Computed values

crystal  space group  system  functional  R at 633 nm [%]  Q_LSP (−ε′/ε″) at 633 nm  lightness in CIE L*a*b* colour space  CIELAB a*  colour coordinate b*  CIELAB chroma
Mg2TiVWN5  #186  wavelength: 633, thickness: 10  r²SCAN  26  0.00  59  1  -7  7
Al3Ti8O16  #115  wavelength: 633, thickness: 10  r²SCAN  15  0.00  51  -9  18  20